Simulation summary

NiHf2S4 (Cm, No. 8) by r2SCAN -> SOC-corrected cohesive energy 5.58 eV/atom
Sc3IrO7 (C2221, No. 20) by r2SCAN -> SOC-corrected cohesive energy 6.32 eV/atom
IrS2 (iridium(IV) sulfide) (Pnma, No. 62) by r2SCAN -> SOC-corrected cohesive energy 4.60 eV/atom; vs measured: cohesive energy = 4.77 eV per atom
WN2 (Fd-3m) by r2SCAN -> SOC-corrected cohesive energy 6.01 eV/atom
Hf2(CN2)N2 (P-3m1, No. 164) by r2SCAN -> SOC-corrected cohesive energy 6.83 eV/atom
YWN3 (P21/m, No. 11) by r2SCAN -> SOC-corrected cohesive energy 6.39 eV/atom
NaAlW2O8 (sodium aluminum tungstate) (C2/c, No. 15) by r2SCAN -> SOC-corrected cohesive energy 6.06 eV/atom
Mg2ZnWO6 (R3, No. 146) by r2SCAN -> SOC-corrected cohesive energy 5.43 eV/atom
orthorhombic sodium tantalum oxide (Pnma, No. 62) by r2SCAN -> SOC-corrected cohesive energy 6.32 eV/atom
ScWN3 (P21/m, No. 11) by r2SCAN -> SOC-corrected cohesive energy 6.33 eV/atom
La3OsO7 (Cmcm, No. 63) by r2SCAN -> SOC-corrected cohesive energy 6.56 eV/atom
CaHfO3 (calcium hafnate) (Imma, No. 74) by r2SCAN -> SOC-corrected cohesive energy 6.95 eV/atom
PtS2 (platinum(IV) sulfide) (Fd-3m, No. 227) by r2SCAN -> SOC-corrected cohesive energy 4.12 eV/atom; vs measured: PtS2 (P-3m1): cohesive energy = 4.25 eV per atom (heats of formation)
monoclinic double perovskite La2MgHfO6 by r2SCAN -> SOC-corrected cohesive energy 6.88 eV/atom
MgTa2O6 (magnesium tantalate) (Pbcn, No. 60) by r2SCAN -> SOC-corrected cohesive energy 6.89 eV/atom
cubic potassium tantalum oxide by r2SCAN -> SOC-corrected cohesive energy 6.30 eV/atom
Ca2PtO4 (Pbam, No. 55) by r2SCAN -> SOC-corrected cohesive energy 5.18 eV/atom
double perovskite NaLa2TaO6 by r2SCAN -> SOC-corrected cohesive energy 6.68 eV/atom
Sc2WO6 (P321, No. 150) by r2SCAN -> SOC-corrected cohesive energy 6.83 eV/atom
YScWO6 (P-31c) by r2SCAN -> SOC-corrected cohesive energy 6.86 eV/atom
Sc2IrO6 (P42/mnm, No. 136) by r2SCAN -> SOC-corrected cohesive energy 5.92 eV/atom